DFT results

KLiMn2O4 (space group P2_1/m, #11); r²SCAN+U+rVV10; largest atomic moment 3.29 μB; magnetisation 0.00 T; lead of parallel spins over the best other order -67 meV per magnetic atom
C4NScTi4 (space group I4/mmm, #139); r²SCAN; density 4.77 g/cm³; cohesive energy 6.98 eV/atom; states at Fermi level 0.12 per eV per atom
B2Ru3Tm (space group P6/mmm, #191), compare: mixture; PBE against the same mixture; energy in PBE above the mixture of its competing phases 8 meV per atom
Ba2GeSe4 (space group P21/m); PBE; calculated least direct gap 1.39 eV
BaCdLi2S3 (space group P6_3mc, #186); r²SCAN+rVV10; net moment 0.00 μB per atom
Ba2MnNiO6 (space group R-3m, #166); r²SCAN; energy of formation -2.22 eV per atom
CsPF6 (caesium hexafluorophosphate) (space group Fm-3m, #225); r²SCAN+rVV10; energy of formation -3.02 eV per atom
AsBiCd2O6 (space group Cmc2_1, #36); HSE06; calculated band gap 3.69 eV
TiNbAl6 (space group P4/mmm); r²SCAN; density 4.00 g/cm³; energy above competing phases 7 meV/atom; cohesive energy 4.54 eV/atom; states at Fermi level 0.26 per eV per atom
CaMgF4 (space group I41/a); r²SCAN; energy of formation -3.98 eV per atom
Tl2PbSb2Te5 (space group R3m); r²SCAN+rVV10; net moment 0.00 μB per atom
Rb2SiF6 (rubidium fluosilicate) (space group Fm-3m, #225); r²SCAN0; calculated band gap 10.99 eV